Calculated properties

an extra Ni atom in amorphous SrTiO3, mean over cells' lowest sites / DD-PBE0 on r2SCAN geometries (remark: not checked against measurements; a learned potential made the glass) / transition level above valence band (+3/+2) 1.24 eV / transition level above valence band (+2/+1) 3.56 eV / transition level above valence band (+1/0) 4.55 eV
splitting of surface-bound HCOOH into surface-bound COOH and one H adatom on Ru(10$\bar{1}$5) with C6H5C2H5 preadsorbed at an areal density of 1.8 nm⁻², 1.69 nm² cell, PhEt: ethylbenzene / RPBE//rev-vdW-DF2 (remark: not checked against measurements; an adsorbed state may be short-lived) / reaction energy (each species adsorbed separately) -0.88 eV
titanium tantalum nitride TiTaN$_2$ in #141, F bound to the Ti vacancy, F surrounded by 6 N, 2 Ta and 1 Ti / PBEsol on rescaled r2SCAN geometries (remark: not checked against measurements; the real crystal is probably full of vacancies, unlike this ideal one) / binding energy of interstitial F to the vacancy (positive if they attract, without zero-point energy) 1.96 eV / binding energy of interstitial F to the vacancy (positive if they attract, with zero-point energy from r2SCAN) 1.96 eV
the gas-phase abstraction Co(EtCp)2 + H → Co(cyclo[C(CHCH3)CHCHCHCH])(EtCp) + H2 / PBE0-D3(BJ)//ωB97X-D3(BJ) (remark: the same calculation in ωB97M-V missed its lab check on transition metals' reaction enthalpies) / reaction enthalpy at 298 K -74.0 kJ/mol
non-crystalline In-Ga oxide of metal composition In:Ga = 1:5, Ga atom (bonded to 5 O; 2.54 Å from the defect) at interstitial H (charge +1; as a hydroxyl; nearest metals Ga at 2.4 Å, Ga at 2.5 Å, Ga at 2.6 Å, Ga at 2.8 Å and Ga at 3.1 Å) / r²SCAN (remark: such values missed their lab check; a learned potential made the glass; includes a lasting rearrangement of the glass) / quadrupole coupling C_Q of ⁷¹Ga -14.0 MHz / field-gradient asymmetry η 0.76
NiCp2 adsorbed on bare TiN(100), undissociated, 0.86 molecules/nm² / r2SCAN+rVV10 (remark: this method missed its lab check; partly dissociated, with a bond stretched by over 18%; at best metastable, as a reacted form is lower in r2SCAN+rVV10) / adsorption energy (negative if bound) -1.95 eV
ordered Hf$_{0.5}$Zr$_{0.5}$O$_2$ in #7, H-Ta pair (H$_{i}$–Ta$_{Hf}$), polar orthorhombic phase, Hf and Zr in alternate (001) planes, charge -1, spin 1/2, about C1 symmetry, nucleus: Ta with 1 H at 1.82 Å and 7 O at 2.01 to 2.75 Å, part of the defect and with the most spin / r2SCAN on HSE06 geometries (remark: transition-metal guests' couplings missed their lab check; the orbital term is left out, and may be large; the isotropic part lacks core polarization; in a test radical the isotropic part was over 25% off the all-electron value) / axial ¹⁸¹Ta hyperfine coupling b (A∥ = a + 2b) 40.9 MHz
CuAu-I ordered In$_{0.5}$Ga$_{0.5}$As in #115, C-C pair (C$_{As}$–C$_{As}$), In and Ga in alternate (001) planes (the real alloy is mostly random), charge +2, C1 symmetry, local vibrational mode: the 4th highest of 4 found about its light atoms / r²SCAN (remark: may lie within the host's longitudinal optical band) / harmonic wavenumber 281 cm-1 / harmonic wavenumber (¹³C in place of ¹²C at both of the defect's C) 278 cm-1